Simulation summary

(-111) face of monoclinic-phase HfO$_{2}$ hydroxylated to 2.3 terminal and 2.3 bridging OH nm⁻² with 2.3 coadsorbed H$_{2}$O nm⁻², surface Hf atom (bonded to 7 O, and to F of the adsorbate; 2.4 Å below the adsorbate-free surface's top heavy atom) beside intact adsorbed MoF6, adsorption density 0.76 nm⁻² | PBEsol ΔSCF on r2SCAN+rVV10 geometries (remark: its lab check passed, but had no case like this; its calibration, in a metal, may not carry over; a bond of the surface opens; less sure for a transition metal in a compound) | core-level Hf 4f7/2 binding energy (from the vacuum level of the adsorbate-free surface, calibrated to one measured line): 20.97 eV